[ωB97M-V//r2SCAN+rVV10] Hf(NEtMe)4 adsorbed on fluorinated bixbyite In2O3(111), with 3.4 bridging F per nm², molecular adsorption, coverage 0.56 nm⁻² (remark: not checked against measurements; a bond of the surface opens): adsorption energy (negative if bound) = -3.05 eV